DFT results

HSE06@PBE predicts that AlB2N3 (#38) has a theoretical VBM–CBM gap of 4.48 eV.
PBE0 predicts that TiSi2O6 (#21) ((001) in-plane biaxial strain of +1%) has a theoretical VBM–CBM gap of 6.56 eV.
PBE predicts that lithium iron copper oxide (LiFe2CuO6) (#155) (remark: not the ground state) has a theoretical VBM–CBM gap of 0.00 eV.
HSE06@PBE predicts that ordered W0.75Mo0.25S0.5Se1.5 (#6) (uniaxial strain ε = +1.5% along [010]) has a theoretical VBM–CBM gap of 1.26 eV.
mBJ gives lanthanum lead tantalum oxide (LaPb2TaO6) (#12) a theoretical VBM–CBM gap of 3.12 eV.
PBEsol gives ordered CdS0.4Se0.4Te0.2 (#119) (at 0.5 GPa) a theoretical VBM–CBM gap of 0.41 eV.
HSE06 gives rock-salt PbTe (Fm-3m) a theoretical VBM–CBM gap of 1.01 eV. Measurements on it find a band gap of 0.32 eV (298 K).
LAK predicts that intermetallic Ca2CoAg (#123) has a theoretical VBM–CBM gap of 0.00 eV.
PBEsol gives AsTe (#225) ((001) in-plane biaxial strain of +1%) a theoretical VBM–CBM gap of 0.00 eV.
GW (G0W0 from PBE) gives ordered Si0.5Ge0.5 (#8) (at 1.5 GPa) a theoretical VBM–CBM gap of 0.92 eV. In the lab, Si0.5Ge0.5 (alloy, amorphous) shows an optical gap of 1.45 eV (film, hydrogenated a-Si,Ge:H, about 50 at.% Ge, glow discharge, Tauc plot).
r2SCAN gives titanium yttrium oxide (TiYO3) (#156) (at 10 GPa) a theoretical VBM–CBM gap of 0.00 eV. Experiment gives TiYO3 (Pnma) at ambient pressure a band gap of 1.0 eV (Mott gap, approximate).
HSE03 gives GeBi3SbTe7 (#156) (remark: doubtful: the step to a band edge, which was taken from another method's bands, may not hold here) a theoretical VBM–CBM gap of 0.53 eV.